* Al(C2H5)Cl2(ads) on IrAl(110) with Al/Ir termination: RPBE//rev-vdW-DF2 (remark: the same calculation in rev-vdW-DF2 missed its lab check on binding energies) harmonic free energy of adsorption at 10 Pa and 200 °C 0.47 eV, harmonic free energy of adsorption at 10 Pa and 300 °C 0.75 eV, harmonic free energy of adsorption at 10 Pa and 400 °C 1.03 eV
* trisilylamine adsorbed on amorphous SiO2 with 4.1 Si-CH3 per nm², not dissociated, surface concentration 0.69E14 cm-2: r2SCAN+rVV10 (remark: one small patch, and a learned potential made the glass) Q_Bader(adsorbate), net 0.02 e, adsorbate-induced shift of the vacuum level 0.10 eV
* octafluorocyclobutane adsorbed on bare α-Al2O3(0001), not dissociated, surface concentration 0.73E14 cm-2: RPBE-D3//r2SCAN+rVV10 (remark: not checked against measurements) E_ads (negative for stable adsorption) -0.35 eV
* the reaction MoO2Cl2* → MoOCl2* + O* on Mo(110) precovered with 3.6 CH3 per nm², 1.12 nm² cell: rev-vdW-DF2 (remark: this method missed its lab check on clean surfaces' barriers) Ea,app (from the gas-phase reactant) -4.51 eV, ΔETS relative to the clean surface (gas-phase reference for both) 0.19 eV
* non-crystalline Ga2O3, O atom (neighbours Ga at 1.83 Å (which has 4 O), Ga at 1.91 Å (5 O), Ga at 1.94 Å (5 O)), undefected host, quenched structure no. 3, broadening width 1 eV, energies corrected to reproduce the experimental peak in ZnO: r2SCAN with half a core hole (remark: not checked against measurements; a learned potential made the glass) oxygen K-edge photoabsorption cross section at peak 1 of 3 1.30 Mb, O K-edge XANES peak height (absolute cross section, 2nd of 3 peaks) 0.78 Mb, O K-edge XAS peak height (absolute cross section, 3rd of 3 peaks) 1.10 Mb
* one Na atom on free-standing monolayer GaS with one S vacancy in the upper face, where it lands from below: r2SCAN+rVV10 (remark: this method missed its lab check) z (mid-plane of the sheet = 0) -4.19 Å
* InGaZnO4 (amorphous, quench rate = 3 K/ps), O atom (bonded to 2 Ga and 1 Zn; 3.70 Å from the defect) at interstitial H (charge +1; as a hydroxyl; nearest metals Ga at 2.4 Å, In at 2.6 Å, Zn at 2.7 Å, Zn at 2.7 Å and Ga at 2.9 Å): DFT (r2SCAN) (remark: such values missed their lab check; a learned potential made the glass) ¹⁷O NMR quadrupolar coupling parameter C_Q 5.97 MHz, asymmetry ηQ of the quadrupole coupling tensor 0.42
* Cu(111) (clean surface), ordered monolayer of the phosphonic acid C10H6F17O3P (R-PO(OH)2 → RPO3H* + ½ H2, R = 1H,1H,2H,2H-perfluorodecyl), 3.64 × 10¹⁴ molecules/cm², 2 per cell: rev-vdW-DF2 number of gauche defects in the chains 0 per cell, mean molecule–substrate bond count 2.5 per molecule, avg. bond length, adsorbate O to substrate Cu 2.11 Å
* slab model of the tetragonal HfO2 (100) surface (P42/nmc, free-standing, 8 cation layers), orientation given for a 3.6 × 3.6 × 5.2 Å bulk cell, each surface carrying 4 adsorbed H2O per 37 Å²: r2SCAN+rVV10 (remark: not checked against measurements; it may have no barrier to the lower form; some molecules are loosely bound and turn easily; sensitive to the arrangement of H; only metastable) cation layer 7–8 spacing (numbering from the higher-E_vac side) 1.487 Å
* interstitial O in amorphous In-Zn oxide (In:Zn = 1:3), charge -2, as an oxide ion, with O bonded to Zn at 2.08 Å, In at 2.11 Å, In at 2.12 Å, In at 2.17 Å: DFT (r2SCAN) (remark: a learned potential made the glass) ω_max of the defect (harmonic, host fixed) 546 cm^-1, net atomic charge of that O from Bader analysis -1.29 e
* SiOₓ glass (x = 1.5, simulated as Si44O66), reaction Si-O + HF → Si-F + H-O of one molecule with one Si-O bond, single typical bond, r = 1.63 Å, nearest neighbors 3 O + 1 Si for the attacked Si and 2 Si for the leaving O, θ(Si–O–Si) = 146°: r2SCAN+rVV10 (remark: barely checked against measurements; the glass is a bond-switching model; probably about 0.2 eV too low, to judge by coupled cluster on molecules) energy of the transition state with respect to the separated reactants (free molecule and glass) 1.05 eV, reaction barrier measured from the molecule's most stable state beside the bond 1.48 eV
* anatase TiO2 supercell of 8 formula units with 1 Sc and 1 Ta substituting for Ti, most stable configuration found, cell and ions fully relaxed, P-42m symmetry, ideal anatase axes (a ≤ b): DFT (PBEsol) (remark: the same calculation in PBEsol on the r2SCAN+rVV10 structure missed its lab check) clamped-ion permittivity ε∞,a 6.32, relative permittivity at optical frequencies for E ∥ b 6.32, high-frequency dielectric constant along c 5.71